Computed values

C2H4S2 in #33, at 1.5 GPa | HISS | calculated direct band gap: 3.647 eV
TaW2Ru in #225 | DFT-HSE06 (remark: doubtful: it includes the strain energy of another functional's geometry) | formation energy: 0.14 eV per atom
B3N2As in #156 | rSCAN | mean density of states in a window of roughly ±0.2 eV centred on EF: 0.074 states/eV per atom
Zr2TiSnS8 in P-3m1 | DFT-HSE06 | calculated direct band gap: 1.335 eV
Na3Cu3P2S8 in #1 | DFT-HSE06 | theoretical density: 2.909 g cm⁻³ | mean NN distance: 2.226 Å | lattice parameter a: 6.187 Å | b-axis lattice constant: 6.296 Å | c: 8.476 Å | average nearest-neighbor distance at the 4-coordinate Na site: 2.774 Å
BiGaCl6 in #148 | LMBJ (remark: doubtful) | hole conductivity effective mass (directional harmonic mean): 2.086 m_e
MgCd2Zn3Te6 in #25 | PET-OMat-S (machine-learned potential) | formation energy: -0.53 eV per atom
LaPtGeSi in Cmcm | optB86b-vdW | mean density of states in a window of roughly ±0.2 eV centred on EF: 0.348 states/eV per atom